LAK on r2SCAN geometries run on amorphous In-Ga-Zn oxide (In:Ga:Zn = 2:3:1), O atom (bonded to 2 Ga and 1 Zn; 3.97 Å from the defect) at interstitial H (charge +1; as a hydroxyl; nearest metals Ga at 2.4 Å, Ga at 2.5 Å, Ga at 2.8 Å, Ga at 2.8 Å and In at 3.2 Å) (remark: such values missed their lab check; a learned potential made the glass) finished: ¹⁷O C_Q = 3.51 MHz
harmonic transition-state theory on r2SCAN+rVV10//rev-vdW-DF2 run on the reaction Ru(C2H5)* + H* → Ru* + C2H6* on Ru(10-15) (remark: the same calculation in rev-vdW-DF2 missed its lab check on barriers) finished: lg(kf/s⁻¹) at 200 °C, site-normalised, unit coverages = -1.6, lg(kf/s⁻¹) at 300 °C, site-normalised, unit coverages = 1.1, lg(kf/s⁻¹) at 400 °C, site-normalised, unit coverages = 3.0, log₁₀(k_−1/s⁻¹), reverse step, per site with θ = 1 for each reacting adsorbate, T = 300 °C = 6.6